| formula | case | functional | remark | result |
|---|---|---|---|---|
| freestanding (001)-oriented Hf₀.₅Zr₀.₅O₂ thin film 6 cation layers thick, cut from the ferroelectric orthorhombic Pca2_1 phase | after uptake of 2 HF on each of the two surfaces of a 26 Å² cell, polar axis [001], Hf and Zr occupying alternate planes, face polarity assigned from the original cut | r2SCAN+rVV10 | not checked against measurements; the film left that phase as it relaxed, and what it became depends on the search | surface excess energy per unit area relative to the parent crystal and gaseous HF at 0 K, averaged over both sides -1.012 J m-2; energy with respect to the bulk monoclinic (P21/c) phase and isolated HF at 0 K -239.2 meV per cation |
| diamond-cubic germanium | nitrogen–vacancy pair (V_Ge–N_Ge), total magnetic moment 1 μB for q = -2 and 0 μB for q = -3 | DD-r2SCAN + one-dimensional multiphonon theory with HSE06 coupling | depends on the cell's size; such values missed their lab check badly, and real capture can be far faster | electron trapping cross-section at 300 K, direct multiphonon mechanism, trap charge -2 before capture 9e-17 cm² |
| fcc-Rh(111)/O/fcc-Rh(111) with an interfacial O areal density of 3.6 nm⁻² | from bottom to top, no twist between close-packed directions, aligned leads | PBEsol | the same calculation in r2SCAN missed its lab check; an idealized interface | minimum work of separation 3.58 J m-2 |
| aqueous cleavage of the Si-O bond of Si(OH)2(O⁻)-OSiH3 (a cluster model of SiO2 in an alkali) by H3PO4 | with 3 extra explicit water molecules and 1 M etchant, via an associative route | ωB97M-V/SMD//B3LYP-D4 | this method missed its lab check | electronic energy of the entrance-channel complex relative to the separated-reactant asymptote -121.3 kJ/mol; electronic energy of the first saddle point (Si–O bond formation) measured from the separated reactants -95.9 kJ/mol; electronic energy of the adduct intermediate relative to the separated reactants -104.5 kJ/mol; electronic energy of the second transition state (Si–O bond breaking with hydrogen transfer) with respect to the isolated reactants -67.2 kJ/mol; Eel(product complex) − Eel(separated reactants) -116.9 kJ/mol |
| reaction Ir(cod)* → Ir(cyclo[CCH2CH2CHCHCH2CH2CH])* + H* on Ir(111) | cod: 1,5-cyclooctadiene | optB88-vdW//rev-vdW-DF2 | this method puts whole depositions too far uphill | reaction energy for separately adsorbed reactants and products -0.05 eV |
| dissociation of adsorbed AlH₃F into adsorbed AlH₃ and F on the Al/Rh-terminated RhAl(110) surface | - | rev-vdW-DF2 | - | stretched Al-F bond length in the TS geometry (bond breaking) 3.12 Å; magnitude of the imaginary vibrational wavenumber at the saddle point, slab kept rigid 3 cm^-1; net Bader charge of the adsorbate at the transition state -0.21 e; E_ZPE(TS) − E_ZPE(IS) -0.05 eV |
| the gas-phase dissociative ionization e⁻ + Zr(OEt)2 → Zr(OEt)⁺ + OEt + 2 e⁻ | - | B2GP-PLYP-D3(BJ)//ωB97X-D3(BJ) | not checked against measurements; a ground state's spin is unsure; a structure keeps a stray imaginary mode | thermodynamic energy threshold E_thr at 0 K 10.78 eV |
| NiCl₂(101̄4) facet | reaction Ni* + Cl* + CH3SH(g) → Ni(SCH3)* + HCl(g) at a top Ni atom (originally bonded to 5 Cl), 1.44 nm² supercell | RPBE//r2SCAN+rVV10 | not checked against measurements | ΔE_uptake of the ligand 0.23 eV |